Calculated properties

| crystal | symmetry | system | theory | remark | result |
|---|---|---|---|---|---|
| MgCdS2 | Pna21 | (100) surface, 10.6 Å film | DFT (r2SCAN) | - | calculated smallest direct gap 2.761 eV |
| Fe4PtNi | Pmmm | (110) surface, 6.2 Å thin film | hybrid DFT (HSE06) | doubtful: it includes the strain energy of another functional's geometry | E_surf 1.84 J m⁻² |
| AuAg7 | Fm-3m | neutral interstitial oxygen, in the gold-rich limit, using a cell of 32 atoms | MACE-MPA-0 (machine-learned potential) | - | E_f 0.40 eV |
| Hg3BiI3 | Pm | - | DFT (LDA) | doubtful: it includes the strain energy of another functional's geometry | formation energy per atom -0.35 eV atom⁻¹ |
| MgC2 | P42/mnm | (100) surface, 3.9 Å thin film | r²SCAN+rVV10 | - | EA 3.23 eV |
| CaMnCl4 | - | Ga substituting for Mn in a sheet, 1 in 6 | DFT-PBEsol | - | total spin moment per cell 24 Bohr magnetons; largest local magnetic moment (spin contribution) 4.459 Bohr magnetons |
| MgVO3 | Cmcm | tungsten substituting for vanadium, 1-in-8 replacement | AM05 | doubtful: it includes the strain energy of another functional's geometry | ΔE_sub 3.18 eV |
| Rh5Al | Cmmm | - | DFT (r2SCAN) | - | formation energy per atom -0.32 eV atom⁻¹ |
| RuWNiCuAl4 | Fmm2 | - | DFT (r2SCAN) | - | density of states N(E) averaged over approximately EF ± 0.4 eV 0.329 states/eV per atom |
| CaCu4Zn4 | I4/m | (101) surface, 7.6 Å thin film | PET-MAD-S 1.6 (machine-learned potential) | - | E_surf 1.25 J m⁻² |
| DyTi2InGa3 | Fmm2 | - | PET-OMat-S (machine-learned potential) | - | formation energy per atom -0.45 eV atom⁻¹ |
| Pd2Ni6N | - | (111) surface slab, thickness t ≈ 8 Å (ordered-cell indices), Cu substitution at the outermost Ni sites | hybrid DFT (HSE06) | - | calculated bandgap 0.00 eV |
| TaRh2 | P63/mmc | neutral tantalum vacancy, 36-atom supercell | DFT-PBEsol | - | density of states N(E) averaged over approximately EF ± 0.4 eV 0.580 states/eV per atom |
| KScTi2O6 | C2/c | (001) surface, 5.9 Å film | DFT-PBEsol | - | calculated smallest direct gap 3.602 eV |
| In3As2Sb | Pmm2 | selenium substituting for arsenic (site 2 of 3), 25% Se-doped | DFT-PBEsol | - | calculated energy gap between occupied and unoccupied states 0.000 eV |
| Mg3IrAu2 | P4/mmm | (110) surface, 4.4 Å thin film | MS0 | - | density of states N(E) averaged over approximately EF ± 0.2 eV 0.655 states/eV per atom |
| ordered Mg1.5Zn0.5Au | P4/mmm | - | DFT (r2SCAN) | - | cell parameter a 3.317 angstrom; length of lattice vector c 9.517 angstrom |
| Sc3Rh2In3 | P-62m | - | DFT (r2SCAN) | - | atomic volume 19.7 A^3/atom |
| NiAs-type AlP | - | silver substituting for aluminum, 1-in-24 replacement | DFT (r2SCAN) | - | density of states N(E) averaged over approximately EF ± 0.4 eV 0.203 states/eV per atom |
| Bi3AsSe3 | P21/m | (010) surface, 4.2 Å thin film | hybrid DFT (HSE06) | - | EA 4.20 eV |
| zinc-blende GaN | F-43m | Co substituting for Ga, 1 in 16 | DFT-PBEsol | - | ΔE_sub 3.19 eV |
| Hf6C5O | C2/m | - | hybrid DFT (HSE06) | - | calculated bandgap 0.00 eV |
| NbPt2 | I4/mmm | (110) surface, 4.8 Å thin film | hybrid DFT (HSE06) | - | work function 4.74 eV |
| Cs3KLi2Sb2 | Pm | - | PET-MAD-S 1.6 (machine-learned potential) | - | atomic volume 41.5 A^3/atom |